Calculated properties

Q: What does r²SCAN on HSE06 geometries give for the Sc–B complex (Sc_Al–B_Al) in w-AlN (charge -1, spin 1/2, about C1 symmetry, nucleus: Al with 4 N at 1.82 to 1.90 Å, 3.25 Å from the atom with the most spin) (remark: the isotropic part lacks core polarization)?
A: The ²⁷Al Fermi contact coupling A_iso is 55.7 MHz and the ²⁷Al anisotropic hyperfine constant b (A∥ = a + 2b) is 1.94 MHz.

Q: What does r²SCAN on HSE06 geometries give for the N–Ge complex (N_O–Ge_Al) in α-Al2O3 [R-3c, No. 167] (charge +1, spin 1/2, about C1 symmetry, nucleus: Al with 5 O at 1.86 to 1.98 Å and 1 N at 1.92 Å, 1.92 Å from the atom with the most spin) (remark: the isotropic part lacks core polarization)?
A: The ²⁷Al Fermi contact coupling A_iso is -22.5 MHz and the ²⁷Al anisotropic hyperfine constant b (A∥ = a + 2b) is 0.92 MHz.